## Y₂SiTe (I4₁/amd, #141), same cell size and shape as Y₂SiSe
LDA results
theoretical band gap: 0.0 eV

## hcp Ir (P63/mmc), +3.6% biaxial strain in the (11-20) plane, other dimensions held
HSE06 results
theoretical band gap: 0.0 eV
expt.: unstrained Ir (phase not stated): band gap = 0 eV (metallic, no gap)

## WMoTe₄ (R3m, #160)
r2SCAN+rVV10 results
theoretical band gap: 1.0 eV

## Ag₃Sn (Pm-3m, #221)
rSCAN results
theoretical band gap: 0.0 eV
expt.: Ag3Sn (Pmmn): band gap = 0 eV (a metal, no gap)

## MgZn₄SSe₄ (R3m, #160)
HSE06 results
theoretical band gap: 2.5 eV

## Hg₆SSeTe₄ (P3m1, #156), same cell size and shape as Cd₆SSeTe₄
AM05 results
theoretical band gap: 0.0 eV

## Ti2O3 (C2/m)
HSE06 results
remark: doubtful: it relaxed to a cell whose proportions differ from the given one's by over 8%
theoretical band gap: 0.8 eV
expt.: Ti2O3 (corundum, R-3c): band gap = 0.1 eV (approximate, low-temperature insulating phase)

## w-BN (P6₃mc, #186)
DD-r2SCANH results
theoretical band gap: 7.4 eV
expt.: BN (phase not stated): band gap = 6.4 eV (300 K, indirect)

## LiNaMoSe₄ (I-4, #82)
PBEsol0 results
theoretical band gap: 2.4 eV

## AgLi₂LaP₂ (P-3m1, #164), [0001] axis strained uniaxially by -1.5%
HSE06 results
theoretical band gap: 0.8 eV

## Na₂PtSe₂ (Cmc2₁, #36)
GW (G₀W₀@r2SCAN) results
theoretical band gap: 2.1 eV

## ZnHg₄SSeTe₃ (Cm, #8), same cell size and shape as CdHg₄SSeTe₃
PBEsol results
theoretical band gap: 0.0 eV

## RhBr₃ (C2/m, #12)
LDA results
theoretical band gap: 1.0 eV

## Ac₄N₂Te₃ (C2/m, #12)
AM05 results
theoretical band gap: 0.8 eV

## Sc3MoSn2N2 (P3m1)
PBEsol results
theoretical band gap: 0.0 eV

## SrZnAgSn₂ (I-4m2, #119)
PBEsol+D3(BJ) results
theoretical band gap: 0.0 eV